| Formula | Symmetry | Case | Theory | Remark | Result | lab value |
|---|---|---|---|---|---|---|
| monoclinic magnesium metavanadate (MgV2O6) | C2/m | neutral Mg-on-vanadium antisite defect (Mg_V), 27 atoms/cell | TPSS | - | theoretical largest gap near EF 1.474 eV; theoretical E_gap (HOMO-LUMO) 1.474 eV | - |
| PtInGa | F-43m | (110) surface, 6.5 Å film | GGA-PBEsol | - | vacuum work function 4.47 eV | - |
| (001)-oriented tetragonal germania surface | - | 5.8-Å-thick slab | HSE06@PBE | - | conduction band minimum below the vacuum level 5.51 eV | - |
| InGaS3 | R3c | - | SevenNet-l3i5+D3(BJ) (machine-learned potential) | - | C44 6.29 GPa; polycrystalline Poisson's ratio ν (Hill average) 0.413; polycrystalline longitudinal elastic wave velocity vl 4.353 km s⁻¹; transverse wave speed cT in a polycrystalline solid 1.675 km s⁻¹; Debye temperature from elastic wave velocities 207.3 K | - |
| greenockite (cadmium sulphide) | - | (11-20) slab, 10.5-Å-thick slab | HSE06@PBE | - | conduction band minimum below the vacuum level 4.18 eV | CdS (P63mc): electron affinity = 4.5 eV (approximate value) |
| CoCuAl3 | P3m1 | (11-20) surface, 4.0 Å film | GGA-PBEsol | - | γ_surf 1.78 J/m^2 | - |
| monoclinic lanthanum yttrium oxide (LaYO3) | C2/m | (001) slab, 5.7-Å-thick slab | vdW-DF-C09 | - | conduction band minimum below the vacuum level 1.11 eV | - |
| monoclinic SrCaPbSnO6 | Cm | - | SevenNet-0+D3(BJ) (machine-learned potential) | - | formation energy -2.10 eV per atom | - |
| Mg4S3Te | P3m1 | (11-20) surface, 6.2 Å film | GGA-PBEsol | - | γ_surf 0.48 J/m^2 | - |
| tetragonal zirconium silicon telluride (ZrSiTe) | P4/nmm | (100) slab, 20.4-Å-thick slab | GGA-PBEsol | - | vacuum work function 4.30 eV | - |
| K2Ag2TiTe4 | P42/mcm | - | DFT-LDA | doubtful: it includes the strain energy of another functional's geometry | formation energy -0.64 eV per atom | - |
| hexagonal actinium chloride (AcCl3) | P63/m | - | GGA-PBEsol | - | theoretical largest gap near EF 4.943 eV; theoretical E_gap (HOMO-LUMO) 4.943 eV | - |
| CdAlInO4 | Imma | - | GGA-PBEsol | - | theoretical energy band gap 1.30 eV | - |
| rhombohedral BaSrF4 (barium strontium fluoride) | R-3m | substitutional Y impurity at the Ba site (Y_Ba), sublattice concentration 1/4 | GGA-PBE | - | a-axis lattice constant 4.233 Å; c-axis length 20.80 Å; ⟨dNN⟩ (dopant site, 8-fold coordination) 2.328 Å; ΔV_atom/V_atom -3.953 % | - |
| (0001)-oriented rhombohedral intermetallic TaW3 surface | R-3m | 4.6-Å-thick slab | r2SCAN meta-GGA | - | theoretical energy band gap 0.00 eV | - |
| MoSeTe | - | sheet | HSE06 hybrid DFT | - | theoretical energy band gap 1.89 eV | - |
| K2Pb2PSb | P3m1 | (11-20) surface, 4.4 Å film | DFT-LDA | - | conduction band minimum below the vacuum level 3.04 eV | - |
| orthorhombic Hf2TiVN4 (hafnium titanium vanadium nitride) | Cmmm | substitutional Zr impurity at the Hf site (Zr_Hf), 12.5% Zr-doped | GGA-PBEsol | - | density of states N(E) averaged over approximately EF ± 0.4 eV 0.453 states/eV per atom; spin polarization near the Fermi level 2.44 %; total magnetic moment per cell 3.735 Bohr magnetons; maximum local spin moment 1.141 Bohr magnetons | - |
| trigonal InAl3N4 (indium aluminum nitride) | P3m1 | - | HSE06@PBE | - | theoretical energy band gap 2.58 eV | - |
| NbBiCl | P3m1 | sheet, 3 layers | GGA-PBE | doubtful | vacuum work function 3.75 eV | - |
| trigonal Ge2SbAsTe5 | P3m1 | neutral Te vacancy (V_Te) (next to 3 As), vs. pure elements, 36 atoms/cell | DFT-LDA | doubtful: it includes the strain energy of another functional's geometry | energy of formation 1.58 eV | - |
| orthorhombic TiRuO4 (titanium ruthenium oxide) | Cmmm | (010) slab, 13.2-Å-thick slab | HSE06 hybrid DFT | doubtful: this k-mesh is coarse for a metal | vacuum work function 6.25 eV | - |
| zinc-blende BP | F-43m | (110) surface, 4.8 Å film | WC | - | theoretical energy band gap 0.00 eV | bulk BP (zincblende, F-43m): band gap = 2.1 eV (300 K) |
| AuIn4 | C2/m | - | PET-OMat-S (machine-learned potential) | - | volume 26.2 Å3/atom | - |